Calculated properties

lanthanum oxyorthosilicate (100) [P21/c]/cadmium selenide (11-20) [P63mc] heterojunction | r²SCAN+rVV10 with HSE06 band edges | hole barrier from La2SiO5 into CdSe: -1.79 eV | electron barrier from CdSe into La2SiO5: 2.99 eV
MgAl2Se4 (0001) [R-3m]/zinc oxide (0001)A [P63mc] heterojunction | r²SCAN+rVV10 with HSE06 band edges | hole barrier from MgAl2Se4 into ZnO: 1.77 eV | electron barrier from ZnO into MgAl2Se4: 1.21 eV
P63/mmc Na3Sb(0001) on R-3 MgTiO3(0001) | r²SCAN+rVV10 with HSE06 band edges | hole barrier from Na3Sb into MgTiO3: 4.04 eV | electron barrier from MgTiO3 into Na3Sb: -0.338 eV
copper gallium sulfide (110) [I-42d]/Sr2SnS4 (100) [Ama2] heterojunction | r²SCAN+rVV10 with HSE06 band edges | hole barrier from CuGaS2 into Sr2SnS4: 1.44 eV | electron barrier from Sr2SnS4 into CuGaS2: 0.0397 eV